Simulation summary

HSEsol gives trigonal S5SeSn2V (space group P3m1) (uniaxial strain ∥ [1-100]: -2.4%) a calculated band-gap energy of 0.00 eV.
HSE06 predicts that Hf2TiSiO8 (space group I-4m2) has a calculated band-gap energy of 5.68 eV.